At the HSE06 level, the Ge_Zr–Ta_Zr center in monoclinic zirconium dioxide (space group P2_1/c) (charge 0, spin 1/2, about C1 symmetry, nucleus: Ta with 7 O at 1.96 to 2.25 Å, part of the defect, 3.89 Å from the atom with the most spin) (remark: transition-metal guests' couplings missed their lab check; this charge is never the stable one; the isotropic part lacks core polarization; in a test radical the isotropic part was over 25% off the all-electron value) shows an axial ¹⁸¹Ta hyperfine coupling b (A∥ = a + 2b) of 0.73 MHz.
According to HSE06, the Ta_Ge defect in α-germanium (at the measured lattice, charge -1, spin 1, about Td symmetry, nucleus: Ta with 4 Ge at 2.52 Å, part of the defect and with the most spin) (remark: transition-metal guests' couplings missed their lab check; the orbital term is left out, and may be large; the isotropic part lacks core polarization; in a test radical the isotropic part was over 25% off the all-electron value) has an axial ¹⁸¹Ta hyperfine coupling b (A∥ = a + 2b) of 0.00 MHz.
At the PBEsol on HSE06 geometries level, the Ta_Hf defect in hafnia (HfO2) (space group Pca2_1) (charge 0, spin 1/2, about C1 symmetry, nucleus: Ta with 7 O at 2.02 to 2.25 Å, part of the defect and with the most spin) (remark: transition-metal guests' couplings missed their lab check; the electron may be partly the host's own; the orbital term is left out, and may be large; the isotropic part lacks core polarization) shows an axial ¹⁸¹Ta hyperfine coupling b (A∥ = a + 2b) of -68.5 MHz.
According to DD-PBE0 on HSE06 geometries, the Ta_i defect in alpha-aluminum oxide (charge -1, spin 1, about C1 symmetry, nucleus: Ta with 5 O at 2.14 to 2.23 Å and 2 Al at 2.34 Å, part of the defect and with the most spin) (remark: transition-metal guests' couplings missed their lab check; this charge is never the stable one; the ground state is unsure; the orbital term is left out, and may be large; the isotropic part lacks core polarization) has an axial ¹⁸¹Ta hyperfine coupling b (A∥ = a + 2b) of -8.21 MHz.
According to PBEsol on HSE06 geometries, N on O's site next to Ta on Hf's site in HfZrO4 (space group Pc) (polar orthorhombic phase, Hf and Zr in alternate (001) planes, charge +1, spin 1/2, on the O site with 2 Hf and 1 Zr at a mean 2.11 Å, about C1 symmetry, nucleus: Ta with 1 N at 2.00 Å and 6 O at 2.01 to 2.17 Å, part of the defect, 2.0 Å from the atom with the most spin) (remark: transition-metal guests' couplings missed their lab check; this charge is never the stable one; the isotropic part lacks core polarization) has an axial ¹⁸¹Ta hyperfine coupling b (A∥ = a + 2b) of 2.11 MHz.